Simulation summary

MgHg2STeSe [Cm] by DFT-r2SCAN → energy of mixing from MgHg2STe2 and MgHg2SSe2 in the P3m1 structure 2.326 meV/atom
Mg<sub>2</sub>Hg<sub>4</sub>S<sub>2</sub>TeSe<sub>3</sub> [Cm, #8] by DFT-HSE06 (remark: doubtful: it includes the strain energy of another functional's geometry) → energy of mixing from MgHg2STe2 and MgHg2SSe2 in the P3m1 structure -2.724 meV/atom